- zinc-blende SiC, N interstitial defect, 3C polytype, charge 0, spin 1/2, about C2v symmetry, nucleus: Si with 4 C at 1.88 to 1.89 Å, 3.1 Å from the atom with the most spin, mean of 2 alike: HSE06 hybrid DFT (remark: the isotropic part lacks core polarization) Si-29 contact hyperfine constant -5.36 MHz, anisotropic part b of the silicon-29 hyperfine interaction (where A∥ = a + 2b) -0.57 MHz
- quartz (SiO2) (P3221, trigonal), Ga atom occupying a Si lattice site paired with a N atom occupying an O lattice site, charge +1, spin 1/2, about C1 symmetry, nucleus: Si with 3 O at 1.59 to 1.63 Å and 1 N at 1.82 Å, 1.82 Å from the atom with the most spin: r2SCAN on HSE06 geometries (remark: the isotropic part lacks core polarization) Si-29 contact hyperfine constant 19.8 MHz, anisotropic part b of the silicon-29 hyperfine interaction (where A∥ = a + 2b) -1.05 MHz
- diamond cubic Si, B substitutional paired with a Mn interstitial defect, charge +1, spin 5/2, about C3v symmetry, nucleus: Si with 1 B at 2.09 Å and 3 Si at 2.39 Å, 4.3 Å from the atom with the most spin: DD-PBE0 on HSE06 geometries (remark: the isotropic part lacks core polarization) Si-29 contact hyperfine constant -6.63 MHz, anisotropic part b of the silicon-29 hyperfine interaction (where A∥ = a + 2b) -0.65 MHz
- beta-Si3N4, Y atom occupying a Si lattice site, charge -2, spin 1/2, about Cs symmetry, nucleus: Si with 4 N at 1.71 to 1.74 Å, 4.63 Å from the atom with the most spin: DD-PBE0 on HSE06 geometries (remark: this charge is never the stable one; the isotropic part lacks core polarization) Si-29 contact hyperfine constant -98.6 MHz, anisotropic part b of the silicon-29 hyperfine interaction (where A∥ = a + 2b) -5.05 MHz
- zinc-blende SiGe, vacant Ge site, an ordered alloy, charge -1, spin 1/2, about Cs symmetry, nucleus: Si with 3 Ge at 2.42 to 2.46 Å, with the most spin: DD-PBE0 on HSE06 geometries (remark: a lower, rearranged state exists; the state is in doubt; the ground state is unsure; the isotropic part lacks core polarization) Si-29 contact hyperfine constant -340 MHz, anisotropic part b of the silicon-29 hyperfine interaction (where A∥ = a + 2b) -22.5 MHz
- Si2N2O (Cmc21, orthorhombic), O antisite on the N site paired with a vacant N site, charge -1, spin 1/2, about C1 symmetry, nucleus: Si with 1 O at 1.64 Å and 3 N at 1.69 to 1.75 Å, 3.31 Å from the atom with the most spin: r2SCAN on HSE06 geometries (remark: the isotropic part lacks core polarization) Si-29 contact hyperfine constant -64.3 MHz, anisotropic part b of the silicon-29 hyperfine interaction (where A∥ = a + 2b) -3.52 MHz